DFT results

Q: What does r2SCAN+rVV10 give for initially clean, siloxane-capped alpha-quartz SiO₂(0001) after adsorption of 3.5 × 10¹⁴ HCl molecules/cm² (periodic surface cell, 1.44 nm² in area) (remark: a rebuilt layer, which a real surface needn't reach)?
A: The ⟨q_Bader⟩ before modification, surface O sites taking up 1 added H is -1.67 e, the mean Bader charge of surface O bonded to 1 added H, after modification is -1.46 e, the mean O–Si back-bond length before modification, for back bonds that stay intact, surface O bonded to 1 of the added H is 1.609 Å and the mean interatomic distance along intact O–Si back bonds in the modified surface, for surface O binding 1 added H is 1.609 Å.

Task: estimate the r2SCAN+rVV10 result for the initially bare (101̄0) surface of wurtzite ZnO, with 3.0 nm⁻² O each replaced by 2 Br (periodic surface cell, 1.34 nm² in area) (remark: a rebuilt layer, which a real surface needn't reach).
Answer: ⟨q_Bader⟩ before modification, surface Zn sites taking up 1 added Br 1.27 e, mean Bader charge of surface Zn bonded to 1 added Br, after modification 1.24 e, mean Zn–O back-bond length before modification, for back bonds that stay intact, surface Zn bonded to 1 of the added Br 1.938 Å and mean interatomic distance along intact Zn–O back bonds in the modified surface, for surface Zn binding 1 added Br 1.943 Å

Q: What does r2SCAN+rVV10 give for the (0001) surface of β-Si₃N₄ carrying 6.0 fluorine atoms and 6.0 NH groups per nm², following HF adsorption to a coverage of 5.3 nm⁻² (periodic surface cell, 1.50 nm² in area) (remark: a rebuilt layer, which a real surface needn't reach)?
A: The Bader charge before modification (mean), lifted surface N bonded to 1 added H is -2.01 e, the mean q_Bader(N) after modification, lifted surface N bonded to 1 added H atoms is -1.62 e, the mean bond length before surface treatment for the retained back bonds to silicon of a lifted surface nitrogen atom binding 1 added H is 1.693 Å and the N–Si bond length following modification, averaged over the intact back bonds of raised surface N bonded to 1 added H is 1.686 Å.

Task: estimate the r2SCAN+rVV10 result for Cl-covered Al(100) at a coverage of 12.6 Cl atoms/nm², starting from the clean surface (periodic surface cell, 1.27 nm² in area) (remark: a rebuilt layer, which a real surface needn't reach).
Answer: ⟨q_Bader⟩ before modification, surface Al sites taking up 1 added Cl 0.00 e, mean Al–Al back-bond length before modification, for back bonds that stay intact, surface Al bonded to 1 of the added Cl 2.843 Å and d_bb(Al–Al), mean over intact back bonds, after modification, surface Al bonded to 1 added Cl 2.809 Å